Simulation summary

* monoclinic HfO₂, Ti–F defect pair (Ti_Hf–Fᵢ), charge -2, spin 1/2, about C1 symmetry, nucleus: Hf with 7 O at 2.04 to 2.25 Å, 3.47 Å from the atom with the most spin: r2SCAN on HSE06 geometries (remark: hardly checked against measurements for such a metal; the isotropic part lacks core polarization) ¹⁷⁷Hf isotropic hyperfine parameter a_iso 5.02 MHz, axial part (A∥ − A_iso)/2 of the ¹⁷⁷Hf hyperfine tensor -0.15 MHz
* amorphous In-Ga-Zn-O (In:Ga:Zn = 1:4:1), O atom (bonded to 2 Ga and 2 Zn; 2.87 Å from the defect) at interstitial H (charge +1; as a hydroxyl; nearest metals Ga at 2.3 Å, Zn at 2.4 Å, Zn at 2.4 Å, Ga at 2.7 Å and Ga at 3.0 Å): DFT (r2SCAN) (remark: not checked against measurements; a learned potential made the glass; without the cell's charged background, about 0.2 eV higher per unit of positive charge; with the core hole its sign may differ) initial-state O 1s core-level binding energy shift relative to the O average in the defect-free film 0.30 eV, O 1s binding energy shift without final-state effects, relative to the same atom in the absence of the defect -0.13 eV
* SiH₂OH* → SiHOH* + H* on the Mo/Si-terminated (110) surface of tetragonal MoSi₂: harmonic transition-state theory on RPBE//rev-vdW-DF2 log10 of the forward rate coefficient in s⁻¹ at 200 °C 5.4, log10 of the forward rate coefficient in s⁻¹ at 300 °C 6.8, log10 of the forward rate coefficient in s⁻¹ at 400 °C 7.8, log10(k_rev/s⁻¹) at 300 °C, per site at unit coverages 5.4
* beta-Si₃N₄, O–vacancy defect pair (O_N–v_N), at N sites with 3 Si neighbors (average 1.73 Å) and 3 Si neighbors (average 1.74 Å), spin moment 0 μB in the -2 charge state and 1 μB in the -3 charge state: HISS (remark: such barriers missed their lab check, and real ones can be far lower) classical e⁻ capture barrier (CCD curve crossing, q_initial = -2) 0.00 eV, Marcus-theory energy barrier to electron capture, initial charge -2 0.00 eV